Simulation summary

Task: estimate the r2SCAN meta-GGA result for cubic Al4Sb3As (space group P-43m, No. 215).
Answer: hole mass (harmonic mean over directions) 0.208 m_e

Q: What does GLLB-SC give for Ca2PF (space group P-3m1) (remark: doubtful)?
A: The hole mass (harmonic mean over directions) is 0.753 m_e.

Q: What does PBEsol+D3 give for rhombohedral Mg2AsI (space group R3m, No. 160) (remark: doubtful)?
A: The hole mass (harmonic mean over directions) is 0.328 m_e.

Task: estimate the SCAN result for cubic Sr2PbZrO6 (space group Fm-3m, No. 225) (at p = 5 GPa).
Answer: hole mass (harmonic mean over directions) 1.267 m_e

Task: estimate the PBE+D3(BJ) result for orthorhombic SnZrGe2O8 (space group Pmm2, No. 25).
Answer: hole mass (harmonic mean over directions) 1.711 m_e

Task: estimate the r2SCAN+rVV10 result for PbSe2O5 (space group P21/c).
Answer: hole mass (harmonic mean over directions) 1.520 m_e

Q: What does GGA-PBE give for Sr2ScNbO6 (space group I4/mmm) (remark: doubtful)?
A: The hole mass (harmonic mean over directions) is 1.315 m_e.

Q: What does GGA-PBE give for t-hafnium dioxide (remark: doubtful)?
A: The hole mass (harmonic mean over directions) is 1.242 m_e.

Task: estimate the GGA-PBEsol result for orthorhombic Sn2SiGeO8 (space group Cmmm, No. 65) (at p = 8 GPa).
Answer: hole mass (harmonic mean over directions) 1.325 m_e

Task: estimate the r2SCAN meta-GGA result for rhombohedral Ga4I7 (space group R-3m, No. 166) (in the Ga4Br7 lattice).
Answer: hole mass (harmonic mean over directions) 0.722 m_e

Q: What does rev-vdW-DF2 give for tetragonal PbAl2HfO6 (space group P4/mmm, No. 123) (remark: doubtful)?
A: The hole mass (harmonic mean over directions) is 0.453 m_e.

Task: estimate the GGA-PBEsol result for rhombohedral GaIn3O6 (space group R3, No. 146) (remark: doubtful).
Answer: hole mass (harmonic mean over directions) 1.662 m_e

Task: estimate the revPBE result for orthorhombic La2YAlO6 (space group Amm2, No. 38).
Answer: hole mass (harmonic mean over directions) 1.181 m_e

Q: What does GGA-PBE give for wurtzite magnesium telluride ((0001) in-plane biaxial strain of +0.5%)?
A: The hole mass (harmonic mean over directions) is 0.456 m_e, the energy relative to the unstrained cell is 0.305 meV/atom and the mean in-plane stress, positive in tension is 0.296 GPa.

Q: What does DFT-LDA give for rhombohedral MgPbSSe (space group R3m, No. 160) ((11-20) plane strained biaxially by -2.4%, remaining dimensions unchanged)?
A: The hole mass (harmonic mean over directions) is 0.242 m_e, the energy relative to the unstrained cell is 13.52 meV/atom and the mean in-plane stress, positive in tension is -4.245 GPa.

Q: What does LAK give for Y2AlInN4 (space group R3m)?
A: The hole mass (harmonic mean over directions) is 0.696 m_e.